Sr2ZrTaO6 (space group Fm-3m)
functional: PBEsol+U
average volume per atom: 13.6 Å^3/atom

TaPdHg2 (space group P4/mmm, tetragonal)
functional: MS-PBEl
average volume per atom: 18.2 Å^3/atom

Ga5Al3Se7S (space group P3m1)
functional: PET-OMat-S+D3(BJ) (machine-learned potential)
average volume per atom: 24.1 Å^3/atom

Cr2PdS6 (space group P-31m, trigonal), under 2 GPa
functional: MACE-MPA-0 (machine-learned potential)
remark: doubtful: it relaxed to a cell whose proportions differ from the given one's by over 8%
average volume per atom: 17.7 Å^3/atom